{"compound": "Sb35Se65 glass (at.%)", "method": "r2SCAN+rVV10", "average coordination number Z": 2.405, "average distance between bonded atoms [Å]": 2.598}
{"compound": "TaFe2Te2 (2L)", "method": "r2SCAN+rVV10", "remark": "this method missed its lab check", "shear-mode force constant per unit area [GPa/nm]": 14.1}
{"compound": "Hf2FeCoIr2In2", "space_group": "P-4m2", "method": "DFT-r2SCAN", "ρλ product along the least favorable axis [×10⁻¹⁶ Ω m²]": 22.8, "transport spin polarization [%]": 16}
{"compound": "interface between Sb(0001) and B-type pentoxide-structured Ta2O5(100)", "method": "r2SCAN+rVV10", "remark": "this method failed a lab check: a work of adhesion's change between two substrates", "equilibrium contact angle [deg]": 72}